DFT results

We ran r2SCAN on HSE06 geometries on a chlorine dopant on an oxygen site complexed with a carbon dopant on an oxygen site in monoclinic zirconium(IV) oxide (charge -2, spin 1/2, on the O site with 4 Zr at a mean 2.21 Å and the O site with 3 Zr at a mean 2.09 Å, about C1 symmetry, nucleus: Zr with 7 O at 2.06 to 2.29 Å, 5.55 Å from the atom with the most spin) (remark: not checked against measurements) and found that its quadrupole interaction constant eQV_zz/h for zirconium-91 is -25.1 MHz.